Calculated properties

| formula | space group | case | functional | result |
|---|---|---|---|---|
| orthorhombic CrZrTaC$_{3}$(010) surface | Imm2 | 6.7 Å film | r2SCAN+rVV10 | total magnetic moment per atom 0.37 μ_B/atom |
| orthorhombic Ga$_{2}$AlSb$_{3}$(100) surface | Cmc2$_{1}$ | 6.5 Å film | DFT (r2SCAN) | surface energy γ 0.51 J m-2 |
| tavorite-type LiNiSO$_{4}$F | - | V$_{S}$ (q = 0) center, 32-atom cell | BEEF-vdW | computed largest spacing between adjacent energy levels near the Fermi level 0.641 eV; computed energy of the lowest unoccupied state relative to the highest occupied state 0.641 eV |
| Mg2HgZn2S5 | Cm | neutral S vacancy (next to 3 Mg and 1 Zn), 30-atom cell | DD-r2SCANH | computed largest spacing between adjacent energy levels near the Fermi level 2.592 eV; computed energy of the lowest unoccupied state relative to the highest occupied state 2.592 eV |
| Ta2Pt | I4/mmm | (101) surface, 13.7 Å film | DFT (PBEsol) | surface energy γ 2.83 J m-2 |
| Ti4Ta3VN4 | I4mm | - | SevenNet-0 (machine-learned potential) | bulk modulus K 241 GPa |
| monoclinic PdAg$_{2}$F$_{5}$(100) surface | C2/c | 10.0 Å film | DFT (PBEsol) | average nearest-neighbour interatomic distance 2.079 Å; vertical distance between the film's topmost and bottommost nuclei 7.889 Å; min. internuclear distance 1.954 Å |
| Y3Ru2Ge4 | C2/m | (010) surface, 8.6 Å film | DFT (r2SCAN) | surface energy γ 1.58 J m-2 |
| monoclinic CuIrS$_{2}$(100) surface | C2/m | 17.5 Å film | DFT-LDA | CBM depth below vacuum 3.77 eV |
| Ca3Mg4La | P4/mmm | neutral La-on-Mg antisite (next to 4 Ca and 4 La), 32-atom cell | DFT (r2SCAN) | mean density of states in a window of roughly ±0.4 eV centred on E$_{F}$ 0.879 states/eV per atom |
| WB2 | R-3m | - | AM05 | mean density of states in a window of roughly ±0.4 eV centred on E$_{F}$ 0.161 states/eV per atom |
| monoclinic Pd$_{7}$Cu$_{5}$ | C2/m | - | r2SCAN-L | mean density of states in a window of roughly ±0.4 eV centred on E$_{F}$ 1.039 states/eV per atom |
| orthorhombic Ce$_{2}$Ni$_{2}$Sn(001) surface | Immm | 3.9 Å film | DFT (r2SCAN) | work function Φ 2.30 eV |
| tetragonal Ba$_{2}$Zn(110) surface | I4/mmm | 8.6 Å film | DFT-LDA | work function Φ 1.22 eV |
| orthorhombic SrPdNiAl$_{5}$(100) surface | Imm2 | 10.1 Å film | DFT (r2SCAN) | surface energy γ 1.37 J m-2 |
| cubic ScZrRu$_{2}$ | Fm$\bar{3}$m | - | DFT (PBEsol) | computed bandgap energy 0.00 eV |